{"compound": "monoclinic Ag3ZnSn", "space_group": "P2_1/m", "method": "r²SCAN", "colour CIELAB (L*)": 88, "colour CIELAB (a*)": 1, "colour CIELAB (b*)": 6, "colour CIELAB (C*)": 6}
{"compound": "orthorhombic La3Pd3Al8", "space_group": "Immm", "method": "r²SCAN", "colour CIELAB (L*)": 81, "colour CIELAB (a*)": 1, "colour CIELAB (b*)": -1, "colour CIELAB (C*)": 1}
{"compound": "orthorhombic PdAg5Zn6", "space_group": "Immm", "method": "r²SCAN", "colour CIELAB (L*)": 92, "colour CIELAB (a*)": 1, "colour CIELAB (b*)": 35, "colour CIELAB (C*)": 35}
{"compound": "tetragonal ScNb2Ga2", "space_group": "P4/mbm", "method": "r²SCAN", "colour CIELAB (L*)": 73, "colour CIELAB (a*)": 2, "colour CIELAB (b*)": 0.00, "colour CIELAB (C*)": 2}
{"compound": "rhombohedral Pd3PtIn4", "space_group": "R-3m", "method": "r²SCAN", "colour CIELAB (L*)": 72, "colour CIELAB (a*)": 1, "colour CIELAB (b*)": 0.00, "colour CIELAB (C*)": 1}
{"compound": "TbNiSn", "space_group": "Pnma", "method": "r²SCAN", "colour CIELAB (L*)": 72, "colour CIELAB (a*)": 3, "colour CIELAB (b*)": 0.00, "colour CIELAB (C*)": 3}
{"compound": "monoclinic Hf6RhIr5", "space_group": "C2/m", "method": "r²SCAN", "colour CIELAB (L*)": 76, "colour CIELAB (a*)": -1, "colour CIELAB (b*)": 7, "colour CIELAB (C*)": 7}
{"compound": "orthorhombic YMg14Al", "space_group": "Amm2", "method": "r²SCAN", "colour CIELAB (L*)": 93, "colour CIELAB (a*)": 0.00, "colour CIELAB (b*)": 1, "colour CIELAB (C*)": 1}
{"compound": "hexagonal Ba2AuZnGe2", "space_group": "P-6m2", "method": "r²SCAN", "colour CIELAB (L*)": 75, "colour CIELAB (a*)": -6, "colour CIELAB (b*)": 23, "colour CIELAB (C*)": 23}
{"compound": "wurtzite HgS", "space_group": "P63mc", "method": "r2SCAN+rVV10", "colour CIELAB (L*)": 57, "colour CIELAB (a*)": 0.00, "colour CIELAB (b*)": -3, "colour CIELAB (C*)": 3}
{"compound": "Pt2AgB", "space_group": "Cmcm", "method": "r²SCAN", "colour CIELAB (L*)": 79, "colour CIELAB (a*)": 2, "colour CIELAB (b*)": 1, "colour CIELAB (C*)": 2}
{"compound": "SrCu5", "space_group": "F-43m", "method": "r²SCAN", "colour CIELAB (L*)": 80, "colour CIELAB (a*)": 0.00, "colour CIELAB (b*)": 1, "colour CIELAB (C*)": 1}